Computed values

## Pd5Sb2Te2 (C2/m)
HSE results
calculated energy gap: 0.0 eV

## CsNpSeF₂ (Cmcm, no. 63)
r2SCAN+rVV10 results
calculated energy gap: 0.0 eV